{"compound": "dissociation of adsorbed Rh(CH3C(O)CHC(CH2)O) into Rh* and CH3C(O)CHC(CH2)O* on Rh(100)", "method": "RPBE//rev-vdW-DF2", "remark": "this method puts whole depositions too far uphill", "ΔrE for separately adsorbed species [eV]": 0.17}
{"compound": "the reaction HfI3* → HfI2* + I* on Hf/N-terminated HfN(100)", "method": "optB88-vdW//rev-vdW-DF2", "remark": "this method puts whole depositions too far uphill", "ΔrE for separately adsorbed species [eV]": -0.13}
{"compound": "(0001) face of beta-Si3N4 carrying 6.0 NH2 and 6.0 NH groups per square nanometer", "system": "etch step (*N)2(*NH)Si(SH) + HF(g) → (*N)2SiF(SH) + *NH2 (HF breaking the Si-N back bond (to *NH)), in-plane cell area of 1.50 nm²", "method": "rev-vdW-DF2//r2SCAN+rVV10", "remark": "not checked against measurements; the path runs on past a lower adduct", "energy of reaction (infinitely separated reactants to product) [eV]": 1.35}
{"compound": "otherwise clean GaSb(110)", "system": "reaction PH2* → PH* + H* (decomposition of an adsorbed fragment; the group's H moves to a surface Sb atom that is three or more bonds from its site, and its P atom bonds to a surface Ga atom that is two bonds from its site) at two bonded surface atoms (Ga-PH2 and Sb-H), 1.58 nm² cell", "method": "HSE06-D3(BJ)//r2SCAN+rVV10", "remark": "not checked against measurements; the surface rearranged as it relaxed", "ΔrE [eV]": 1.63, "E_rxn to the product, at the best site located [eV]": 0.68}
{"compound": "the reaction CHC(O)O* + O* → CC(O)O* + OH* on Ir(100)", "method": "optB88-vdW//rev-vdW-DF2", "remark": "not checked against measurements", "ΔrE for separately adsorbed species [eV]": 0.29}
{"compound": "H2* + F* → HF* + H* at the (110) facet of RhAl terminated by both Al and Rh, with 9.9 F per nm² already preadsorbed", "system": "A = 1.01 nm²", "method": "r2SCAN+rVV10//rev-vdW-DF2", "remark": "not checked against measurements; the surface itself rearranges; it may split as it lands; the layer rearranges into a lower form than its reference; the layer has a lower arrangement that the search missed; the search may have missed a lower arrangement of the layer; may include a further rebuilding of the surface", "ΔrE for separately adsorbed species [eV]": 0.55}
{"compound": "a-SiO2 slab carrying 1.4 free OH per nm² of surface", "system": "etch step (*O)3Si(OH) + HF(g) + NH3(g) → (*O)3SiF + H2O(g) + NH3(g) (HF replacing OH, with NH3 as the proton's relay), at the Si atom initially coordinated to four O atoms at 1.62, 1.64, 1.64 and 1.66 Å, breaking the 1.62 Å bond, 1.45 nm² supercell", "method": "rev-vdW-DF2//r2SCAN+rVV10", "remark": "not checked against measurements; one patch of a glass that a learned potential made; one site of one small amorphous model; other bonds change too; the surface is metastable, as it has a lower form", "overall reaction energy (isolated reactants to isolated products) [eV]": -0.38}
{"compound": "the reaction WOF4* + Si* → WOF3* + SiF* on Si-terminated tetragonal WSi2(112) precovered with 12.9 O per nm²", "system": "1.24 nm² cell", "method": "RPBE//rev-vdW-DF2", "remark": "this method puts whole depositions too far uphill; the surface itself rearranges; it may split as it lands; the layer rearranges into a higher form than its reference, and a lower one may exist; may include a further rebuilding of the surface", "ΔrE for separately adsorbed species [eV]": 0.84}
{"compound": "wurtzite ZnO(10-10), hydroxylated with 3.0 nm⁻² terminal OH, 3.0 nm⁻² bridging OH and 3.0 nm⁻² H2O", "system": "reaction O-H* + Si2Cl6 → O-Si(SiCl3)Cl2* + HCl (first ligand exchange; SiCl3 = trichlorosilyl), surface supercell of 1.34 nm²", "method": "RPBE//r2SCAN+rVV10", "remark": "not checked against measurements", "reaction energy ΔE, separated reactants → separated products [eV]": 0.12, "reaction energy from separated reactants to adsorbed products, before desorption [eV]": 0.37, "desorption energy of the gaseous product [eV]": -0.25}
{"compound": "amorphous-phase ZnSnO3", "system": "reaction Zn-O + HF → Zn-F + H-O of one molecule with one Zn-O bond, lowest identified by screening such bonds", "method": "r2SCAN on r2SCAN+rVV10 geometries", "remark": "the same calculation in r2SCAN+rVV10 missed its lab check on reaction energies; a learned potential made the glass; the search is unsure in glasses with a metal; the attacked bond doesn't fully break; includes a lasting rearrangement of the glass", "net reaction energy E_rxn (reference: molecule in vacuum and empty glass matrix, negative values favorable) [eV]": -1.52}
{"compound": "reaction MoCp2* → Mo(cyclo[CCHCHCHCH])(Cp)* + H* on Mo(111)", "method": "rev-vdW-DF2", "remark": "this method puts whole depositions too far uphill; an adsorbate's ring lies on the surface, and has nearly left its metal", "ΔrE for separately adsorbed species [eV]": -0.33}
{"compound": "dissociation of adsorbed SiH2F into adsorbed SiHF and H on Ni/Si-terminated NiSi(010) (b < a < c setting)", "method": "r2SCAN+rVV10//rev-vdW-DF2", "remark": "not checked against measurements; a bond is so stretched that an adsorbate may be little more than its pieces", "ΔrE for separately adsorbed species [eV]": -0.65}
{"compound": "AlH3_ads → AlH2_ads + H_ads on aluminum-terminated Ni2Al3(10-11)", "method": "optB88-vdW//rev-vdW-DF2", "remark": "this method puts whole depositions too far uphill", "ΔrE for separately adsorbed species [eV]": -0.01}
{"compound": "reaction Cu(dmap)* → Cu(CH3N(CH2)CH2CH(CH3)O)* + H* on Al/Cu-terminated θ-CuAl2(101)", "system": "dmap: 1-dimethylamino-2-propoxide", "method": "rev-vdW-DF2", "remark": "this method puts whole depositions too far uphill; the surface itself rearranges", "ΔrE for separately adsorbed species [eV]": 0.27}
{"compound": "phosphosilicate glass (P/Si molar ratio 0.125, simulated as Si32P4O74)", "system": "reaction P=O + HCl → P(Cl)-OH of one molecule with one P=O bond, attack on P at one representative 1.45 Å double bond whose O is attached to 1 P, with P–O distances of 1.45, 1.57, 1.58 and 1.58 Å around the attacked atom", "method": "PBE0-D3(BJ) on r2SCAN+rVV10 geometries", "remark": "the same calculation in r2SCAN+rVV10 missed its lab check on reaction energies; the glass is a bond-switching model", "net reaction energy E_rxn (reference: molecule in vacuum and empty glass matrix, negative values favorable) [eV]": 0.84}
{"compound": "SiH2I2(ads) → SiHI2(ads) + H(ads) on TaSi2(10-12) (Si termination, Br precoverage 7.9 nm⁻²)", "system": "A = 1.53 nm²", "method": "optB88-vdW//rev-vdW-DF2", "remark": "not checked against measurements; the surface itself rearranges; an adsorbed state may be short-lived; it may split as it lands; the layer has a lower arrangement that the search missed; may include a further rebuilding of the surface", "ΔrE for separately adsorbed species [eV]": 0.65}